DFT results

crystal; symmetry; method; result
K2U2ZrS6; C2/m; r2SCAN+rVV10; "average Bader volume of K 21.6 Å^3; average Bader volume of U 20.7 Å^3; average Bader volume of Zr 13.3 Å^3; average Bader volume of S 32.5 Å^3"
AcPt3Zn2; P6/mmm; r2SCAN meta-GGA; "average Bader volume of Ac 23.3 Å^3; average Bader volume of Pt 21.3 Å^3; average Bader volume of Zn 11.9 Å^3"